The point defect Li$_\text{i}$ (q = 0) in BaSrTi$_{2}$O$_{6}$ (BST50) (space group P4mm, No. 99) (30-site supercell) was studied in optB88-vdW, where its calculated widest gap near the Fermi level equals 2.147 eV and its calculated gap between filled and empty levels equals 0.000 eV. As measured, Ba0.5Sr0.5TiO3 (alloy, Pm-3m) has an optical gap of 3.2 eV (film, spin-coated at 8000 rpm on Si, annealed at 850 C, Tauc plot from reflectance).
Within HSE06 hybrid DFT, Sc9Al9SN17 (space group P31m) is found to have a calculated widest gap near the Fermi level of 3.300 eV, a calculated gap between filled and empty levels of 0.000 eV and a largest spin moment on one atom of 0.183 μB.